With BEEF-vdW, we obtain for orthorhombic Au2AgCa3PSb2 (space group Amm2, no. 38) a formation energy of -0.70 eV per atom.

Calculations on monoclinic Y6AsN2S2 (space group C2/m, no. 12) with HSE06 (remark: doubtful: it includes the strain energy of another functional's geometry) yield a formation energy of -1.74 eV per atom.

With r2SCAN, we obtain for orthorhombic AlLuSi (space group Cmcm, no. 63) a formation energy of -0.64 eV per atom.

Calculations on tetragonal Ag3RhSc2Mg2 (space group I4/mmm, no. 139) with LDA yield a formation energy of -0.43 eV per atom.

Calculations on Sc6Zn6Sn2Si (space group C2/m) with vdW-DF2 (remark: doubtful: it includes the strain energy of another functional's geometry) yield a formation energy of -0.30 eV per atom.

Calculations on CoPt2Ge4 (space group C2/m) with SevenNet-l3i5 (machine-learned potential) yield a formation energy of -0.32 eV per atom.

Calculations on tetragonal MnMg4STe4 (space group I-4, no. 82) with PET-OMat-S+D3(BJ) (machine-learned potential) yield a formation energy of -0.79 eV per atom.

With SCAN, we obtain for orthorhombic NbY3O7 (space group C2221, no. 20) (remark: doubtful: it includes the strain energy of another functional's geometry) a formation energy of -3.68 eV per atom.

With LDA, we obtain for orthorhombic Pt5Sc2Ge (space group Pbam, no. 55) (remark: doubtful: it includes the strain energy of another functional's geometry) a formation energy of -0.98 eV per atom.

With rev-vdW-DF2, we obtain for a 2D sheet of monoclinic Nb2PdS6 (space group C2/m, no. 12) (1-layer slab) a formation energy of -0.90 eV per atom.

Calculations on monoclinic Al2Ga4Ca3 (space group C2/m, no. 12) with SevenNet-0 (machine-learned potential) yield a formation energy of -0.46 eV per atom.

Calculations on Ag5Sn (space group Cmmm) with MACE-MPA-0 (machine-learned potential) yield a formation energy of -0.01 eV per atom.

Calculations on tetragonal SnRb2Br5Cl (space group I4mm, no. 107) with r2SCAN yield a formation energy of -1.56 eV per atom.

With MS-PBEl, we obtain for triclinic BiSbAsP (space group P1, no. 1) (remark: doubtful: it includes the strain energy of another functional's geometry) a formation energy of 0.09 eV per atom.

Calculations on ScTaCr4 (space group F-43m) with PET-OMat-S (machine-learned potential) yield a formation energy of -0.03 eV per atom.

Calculations on rhombohedral TlCaTeI (space group R3m, no. 160) with r²SCAN+rVV10 yield a formation energy of -1.39 eV per atom.